Computed values

According to optB88-vdW//rev-vdW-DF2, Ru(CO)3* → Ru(CO)2* + CO* on Ru/Si-terminated RuSi(110) with the CsCl structure (remark: the same calculation in rev-vdW-DF2 missed its lab check) has a forward barrier E_a,fwd, referenced to the adsorbed reactant of 0.58 eV. According to RPBE//rev-vdW-DF2, the reaction C2H5* → C2H4* + H* on Al-terminated θ-CuAl2(001) precovered with 4.1 C2H5 per nm² (surface cell area 1.46 nm²) (remark: the surface itself rearranges) has a forward barrier E_a,fwd, referenced to the adsorbed reactant of 1.46 eV, an activation energy of the reverse reaction from the separately adsorbed products of 1.07 eV and a transition-state energy relative to that on the clean surface, both referenced to the gas phase of 0.59 eV. At the rev-vdW-DF2 level, the reaction Si2H6* → 2 SiH3* on Ni-terminated δ-Ni2Si(100) (axes b < a < c) (remark: this method missed its lab check; an earlier saddle may be higher; it probably has a faster way to split) shows a forward barrier E_a,fwd, referenced to the adsorbed reactant of 0.80 eV and an E_TS relative to the gas-phase reactant of -2.21 eV. According to RPBE//rev-vdW-DF2, CHNC(CH3)NCH(ads) → CHNC(CH3)NC(ads) + H(ads) on CoAl(110) with mixed Al/Co termination has a forward barrier E_a,fwd, referenced to the adsorbed reactant of 0.18 eV. At the r²SCAN+rVV10//rev-vdW-DF2 level, cleavage of SiHN(CH3)2* into N(CH3)2* and SiH* on PtSi(011) terminated by Si (axis convention b < a < c) (remark: the same calculation in rev-vdW-DF2 missed its lab check) shows a forward barrier E_a,fwd, referenced to the adsorbed reactant of 0.69 eV. At the optB88-vdW//rev-vdW-DF2 level, the reaction SiF3* → SiF2* + F* on Mo(111) (remark: the same calculation in rev-vdW-DF2 missed its lab check) shows a forward barrier E_a,fwd, referenced to the adsorbed reactant of 0.52 eV. At the RPBE//rev-vdW-DF2 level, the reaction C2* → 2 C* on Co(0001) shows a forward barrier E_a,fwd, referenced to the adsorbed reactant of 1.64 eV. According to r²SCAN+rVV10//rev-vdW-DF2, the reaction Nb(cyclo[CCHCHCHCH])(Cp)* → Nb(Cp)* + cyclo[CCHCHCHCH]* on Si-terminated NbSi2(10-12) (remark: the same calculation in rev-vdW-DF2 missed its lab check; the barrier may be far too high, as the path may not begin at the reactant's lowest pose) has a forward barrier E_a,fwd, referenced to the adsorbed reactant of 0.81 eV. According to RPBE//rev-vdW-DF2, SiHCl* → SiH* + Cl* on Ru(0001) (remark: the barrier may be far too high, as the path may not begin at the reactant's lowest pose) has a forward barrier E_a,fwd, referenced to the adsorbed reactant of 0.54 eV. According to r²SCAN+rVV10//rev-vdW-DF2, the reaction SiClF2* → SiClF* + F* on Si-terminated C54-TiSi2(111) (remark: the same calculation in rev-vdW-DF2 missed its lab check) has a forward barrier E_a,fwd, referenced to the adsorbed reactant of 0.52 eV. According to rev-vdW-DF2, the reaction Mo(N(CH3)2)* → Mo(CH3NCH2)* + H* on Si-terminated tetragonal MoSi2(112) (remark: this method missed its lab check; the barrier may be too low, as DFT didn't follow the whole path) has a forward barrier E_a,fwd, referenced to the adsorbed reactant of 0.53 eV. At the r²SCAN+rVV10//rev-vdW-DF2 level, the reaction Ni(CH2CHCH)* → Ni* + CH2CHCH* on Al/Ni-terminated NiAl(110) precovered with 6.4 Al(CH3) per nm² (surface cell area 0.94 nm²) (remark: the same calculation in rev-vdW-DF2 missed its lab check on clean surfaces' barriers; the layer rearranges into a higher form than its reference, and a lower one may exist; an adsorbed state may be short-lived; the barrier may be far too high, as the path may not begin at the reactant's lowest pose; the saddle has no imaginary mode on a rigid slab; the barrier may be too low, as DFT didn't follow the whole path) shows a forward barrier E_a,fwd, referenced to the adsorbed reactant of 1.08 eV and an activation energy of the reverse reaction from the separately adsorbed products of 1.56 eV. According to r²SCAN+rVV10//rev-vdW-DF2, CH3NH2(ads) → CH3NH(ads) + H(ads) on Si-terminated CoSi2(111) (remark: the same calculation in rev-vdW-DF2 missed its lab check) has a forward barrier E_a,fwd, referenced to the adsorbed reactant of 0.99 eV and an E_TS relative to the gas-phase reactant of -0.39 eV. At the r²SCAN+rVV10//rev-vdW-DF2 level, RhF4* → RhF3* + F* on Rh(111) (remark: the same calculation in rev-vdW-DF2 missed its lab check; the slab's lower magnetic state isn't used) shows a forward barrier E_a,fwd, referenced to the adsorbed reactant of 0.85 eV. At the optB88-vdW//rev-vdW-DF2 level, the reaction Al(EtCp)Cl* → Al(EtCp)* + Cl* on Al-terminated RuAl(100) (remark: the same calculation in rev-vdW-DF2 missed its lab check; the top lies below the separated reactants or products) shows a forward barrier E_a,fwd, referenced to the adsorbed reactant of 0.32 eV. According to r²SCAN+rVV10//rev-vdW-DF2, SiH2(ads) → SiH(ads) + H(ads) on CoSi(100) with mixed Co/Si termination (remark: the same calculation in rev-vdW-DF2 missed its lab check; the slab's lower magnetic state isn't used; the top lies below the separated reactants or products) has a forward barrier E_a,fwd, referenced to the adsorbed reactant of 0.25 eV.